DFT results

Calculations on Al2 Ge1 Sb4 Zn1 (P2221) with HSE06 yield a computed energy band gap of 0.6 eV.

With HSE06, we obtain for CsHgInSe3 (cesium mercury indium selenide) (C2/c) a computed energy band gap of 1.9 eV.

Calculations on Ce1 Mg1 N1 Sb1 (P4/nmm) with HSE06 yield a computed energy band gap of 0.8 eV.

With r2SCAN, we obtain for NaF3 (sodium fluoride) (P-3) a computed energy band gap of 2.6 eV.

Calculations on B2 Ba1 O7 Sb2 (R32) with DD-r2SCANH with spin-orbit coupling yield a computed energy band gap of 4.5 eV.

With r2SCAN, we obtain for the Y-Rh compound Y4Rh3 (I-43d) a computed energy band gap of 0.0 eV.

As measured, CuSbSe2 (Pnma) has a band gap of 1.09 eV. Calculations on příbramite (copper antimony diselenide) with HSE06 yield a computed energy band gap of 0.9 eV.

Calculations on Ca5Hg7O12 (calcium mercury oxide) (C2/c) with r2SCAN0 yield a computed energy band gap of 3.7 eV.

Calculations on NaSrBr3 (R3c) with r2SCAN yield a computed energy band gap of 5.2 eV.

Calculations on Y2CS (Fd-3m) with HSE06 yield a computed energy band gap of 0.4 eV.

With HSE06, we obtain for Sb2 Se2 Te1 (R-3m) a computed energy band gap of 0.7 eV.

With HSE06, we obtain for CdGa2SnP4 (cadmium gallium tin phosphide) (I-42m) a computed energy band gap of 1.7 eV.